According to HISS, C₆H₈N₂O₂Se (P2₁/c, no. 14) (remark: doubtful: the k-points may have missed a band edge, or a crossing of bands) has a mean electron mass of 2.07 m_e.
At the DD-PBE0 level, C₇H₈Te (P2₁, no. 4) shows a theoretical band gap of 4.80 eV.
According to HSE06+D3(BJ), C₆H₁₈B₃Cl₆N₃Pb₃ (R3c, no. 161) has an energy of formation of -0.41 eV/atom.
According to BLYP, Rh2Pd2SbAs (P4mm) has a density of states within about 0.2 eV of the Fermi level of 0.151 states/eV per atom.